Simulation summary

orthorhombic CuZnMg in Imma, #74 / DFT (LDA) / unit-cell parameter a: 4.910 Å / cell length b: 4.958 Å / unit cell dimension c: 6.913 Å / density: 6.047 g/cc / mean nearest-neighbour distance: 2.588 Å / minimum first-shell distance around Mg: 2.854 Å
Mo3WSeTe7, freestanding sheet / PBE+D3(BJ) / unit-cell parameter a: 3.437 Å / cell length b: 6.233 Å / mean nearest-neighbour distance: 2.710 Å / thickness t measured between outermost atomic centres: 10.65 Å
tetragonal Pb5STe4 in I4/mmm, #139, at 1 GPa / DFT-PBE / unit-cell parameter a: 4.547 Å / unit cell dimension c: 32.01 Å / density: 7.922 g/cc / mean nearest-neighbour distance: 3.133 Å / minimum first-shell distance around S: 2.962 Å / longest S–neighbour distance in the first coordination sphere: 3.215 Å
tetragonal Mo2N / DFT (LDA) / unit-cell parameter a: 4.190 Å / unit cell dimension c: 7.908 Å / density: 9.852 g/cc / mean nearest-neighbour distance: 2.061 Å / minimum first-shell distance around N: 2.061 Å / longest N–neighbour distance in the first coordination sphere: 2.097 Å; vs experiment: a = 4.21, c = 8.06 Å (tetragonal), density = 9.3 g/cm³ (β, tetragonal)